Calculated properties

1. EtCOOH adsorbed on amorphous SiO2 with 4.1 Si-CH3 per nm², coverage 0.69 per nm², intact: r2SCAN+rVV10 (remark: one small patch, and a learned potential made the glass; at best metastable, as a reacted form is lower in r2SCAN+rVV10) shortest H-bond donated by the adsorbate (O–H···O, H···acceptor distance) 2.06 Å, largest change in carbon-oxygen bond length on adsorption -0.011 Å